First-principles data

Compound  Case  Method  Remark  Restoring force on the departing fragment at 8.22 fs [eV/Å]  Restoring force on the departing fragment at 16.91 fs [eV/Å]  Restoring force on the departing fragment at 24.41 fs [eV/Å]  Restoring force on the departing fragment at 33.41 fs [eV/Å]  Restoring force on the departing fragment at 43.91 fs [eV/Å]  Restoring force on the departing fragment at 54.41 fs [eV/Å]
reconstructed OH-terminated amorphous InGaZnO₄ after substitution of OH by Cl at an areal density of 3.4 nm⁻²  recoil ejection of Zn from the surface, kick along the outward normal to the Zn atom, which has 3 Zn-O and 1 Zn-Cl bonds to the surface and lies 1.79 Å below the highest atom, 1.16 nm² cell at 0 K, one trajectory after a recoil of 14.59 eV, the departing fragment being the kicked atoms with any ligands that hung on them, less any that have broken away  r2SCAN molecular dynamics  a learned potential made the glass  2.70  3.04  2.37  2.67  3.41  3.47